First-principles data

When YLuTa2N4O2 (Fmm2, #42) (on the lattice of LaLuTa2N4O2) is calculated with PBEsol, the hole effective mass mh* harmonically averaged over directions is 0.320 m_0 and the 50th-percentile optical transition energy is 4.332 eV.
We ran r2SCAN+D3(BJ) on C2H6Hg (P21/c, #14) and found that its atomic volume is 10.5 Å³ per atom.
We ran LDA on LiAlPb2O6 (R3) (remark: doubtful: it includes the strain energy of another functional's geometry) and found that its formation energy is -1.97 eV/atom.
When Hf3MoC3N (Amm2) is calculated with PBEsol, the density of states within about 0.2 eV of the Fermi energy is 0.336 states/eV per atom.
We ran LDA on Sn3Cu2AgS8 (R-3m, #166) (remark: doubtful: it includes the strain energy of another functional's geometry) and found that its formation energy is -0.41 eV/atom.
We ran PBEsol on Fe2PtAlC (P4/mmm, #123) (on the lattice of Fe2NiAlC) and found that its net magnetic moment μ is 0.16 Bohr magnetons per atom.
We ran HSE06 on SnHg3S4 (P-43m, #215) (+1% biaxial strain in the (001) plane) (remark: doubtful) and found that its hole effective mass mh* harmonically averaged over directions is 0.973 m_0.
When ordered Ba0.5Ca1.5ZnNAs (Pm, #6) is calculated with HSE06, the mass density is 4.371 g/cm3, the ⟨dNN⟩ is 2.246 angstrom, the a-axis lattice constant is 6.861 angstrom, the b lattice parameter is 3.942 angstrom, the lattice parameter c is 8.340 angstrom and the angle β between the conventional lattice vectors a and c is 107.5 deg.